ordered CoSe₀.₇₅S₁.₂₅ [R3] | r2SCAN | calculated band gap 0.0 eV
As3 Li5 Mo1 [P1̄] | r2SCAN | atomic volume 18 Å³/atom
Al2 Be1 Ge1 O6 [P2₁] | r2SCAN | shear modulus G 149.8 GPa | E-modulus 371 GPa
LuGeCl7 [P-3] | HSEsol | atomic volume 35 Å³/atom
As6 Fe5 Ni1 [Cm] | r2SCAN | formation energy from the elements -0.1 eV atom⁻¹
Co1 F7 Fe1 [Imma] | r2SCAN | atomic volume 14 Å³/atom
Cs3 P7 [R32] | r²SCAN+rVV10 | formation energy from the elements -0.5 eV atom⁻¹
Al3 Ni2 Y1 [P6/mmm] | PBE | theoretical density 4.97 g/cm³ | E_compound − E_competing phases -9 meV per atom | E_coh 4.66 eV atom⁻¹ | density of states at the Fermi energy 0.40 per eV per atom
B3 Cr4 Fe1 [I4/mcm] | r2SCAN | formation energy from the elements -0.3 eV atom⁻¹
Br6 Mn1 Na1 Ti1 [P312], double counting: following, kelvin: 600 | PBEsol+DMFT at 600 K, paramagnetic | DMFT band gap in the paramagnetic phase 0.7 eV | max. long-lived local moment mz (DMFT, PM phase) 4.8 Bohr magnetons | largest DMFT instantaneous on-site magnetic moment (z component) 4.86 Bohr magnetons
F4 Ni1 Zn1 [Cmmm] | r2SCAN | maximum on-site magnetic moment 1.72 Bohr magnetons | magnetization 0.00 T | min(E_non-FM) − EFM -2 meV per magnetic atom
F7 Ge1 Li1 Mn1 [Pnn2] | r²SCAN+rVV10 | atomic volume 11 Å³/atom